KGdN₂H₂ in R3̄m, (101̄7)-oriented surface; r²SCAN; surface energy: 0.25 J/m²